4H-SiC, defect pair of an O atom occupying a C lattice site and a N atom occupying a C lattice site (O(C)–N(C)), at two h-type C lattice sites, spin moment 1 μB in the +2 charge state and 0 μB in the +1 charge state, the +1 state being metastable rather than the lowest-energy form by r2SCAN (remark: the pair isn't bound at some charges; such barriers missed their lab check, and real ones can be far lower) → Marcus capture barrier (hole capture at charge +1) 0.11 eV
baddeleyite (ZrO2), Pd atom occupying a Zr lattice site (Pd(Zr)), total spin moment of 1 μB in the -1 charge state and 0 μB in the -2 charge state, with a metastable structure in the -1 charge state by HISS (remark: the carrier changes its orbital on the way; the host also self-traps holes; such barriers missed their lab check, and real ones can be far lower) → Marcus capture barrier (hole capture at charge -2) 0.22 eV
diamond cubic Si, defect pair of interstitial F and a substitutional Se impurity (F(i)–Se(Si)), total magnetic moment 0 μB for q = +1 and 1 μB for q = 0 by HSE06 (remark: it has rearranged away from the named sites; depends on the cell's size; such barriers missed their lab check, and real ones can be far lower) → Marcus capture barrier (electron capture at charge +1) 0.02 eV
wurtzite AlN (space group P63mc), Ir on Al's site, net spin 1 μB at charge +1 and 2 μB at charge 0 by HSE06 (remark: such barriers missed their lab check, and real ones can be far lower) → Marcus capture barrier (electron capture at charge +1) 2.32 eV, Marcus capture barrier (hole capture at charge 0) 0.87 eV
α-quartz SiO2 (space group P3_221), defect pair of interstitial Li and a C atom occupying an O lattice site (Li(i)–C(O)), total spin moment of 1 μB in the +2 charge state and 2 μB in the +1 charge state, with a metastable structure in the +2 charge state by r2SCAN (remark: one charge is never the lowest (negative U); it has rearranged away from the named sites; the pair isn't bound at some charges; one vibration describes it poorly; from an extrapolated curve; such barriers missed their lab check, and real ones can be far lower) → Marcus capture barrier (hole capture at charge +1) 0.27 eV
monoclinic Ga2O3, defect pair of a Ga monovacancy and a Mg atom occupying a Ga lattice site (V(Ga)–Mg(Ga)), first Ga site 4-coordinate by O, mean 1.84 Å, second Ga site 6-coordinate by O, mean 2.00 Å, spin-only moments 2 μB (charge -2) and 1 μB (charge -3), charge -2 in a higher-lying local minimum by HSE06 (remark: the pair isn't bound at some charges; an unsure charge correction; the carrier changes its orbital on the way; its two charges lie on unlike sites; such barriers missed their lab check, and real ones can be far lower) → Marcus capture barrier (electron capture at charge -2) 0.20 eV
ordered Hf0.5Zr0.5O2 (space group Pc), zirconium–oxygen divacancy (V(Zr)–V(O)), O position, neighbour shell 2 Hf + 1 Zr averaging 2.11 Å, spin moment 1 μB at q = +1, 0 μB at q = 0, metastable at q = 0 by HISS (remark: the host also self-traps holes; such barriers missed their lab check, and real ones can be far lower) → Marcus capture barrier (hole capture at charge 0) 0.02 eV